Computed values

Q: What does HSE06 on r²SCAN geometries give for gallium interstitial in amorphous La2Si2O7 (charge +2, Fermi level at the gap centre, ⟨lowest-energy site⟩ averaged over the simulation cells) (remark: not checked against measurements; a learned potential made the glass)?
A: The solution energy relative to an isolated Ga atom is -2.23 eV.

Q: What does DD-PBE0 on HSE06 geometries give for a B(Mg)-H(i) pair in rock salt MgO (charge +1, spin 1/2, about Cs symmetry, nucleus: Mg with 6 O at 2.03 to 2.12 Å and 1 B at 2.52 Å, 2.52 Å from the atom with the most spin, mean of 2 alike) (remark: this charge is never the stable one)?
A: The ²⁵Mg NQCC is -0.81 MHz and the N↑ − N↓ in the atom's Voronoi cell is 0.003 electrons.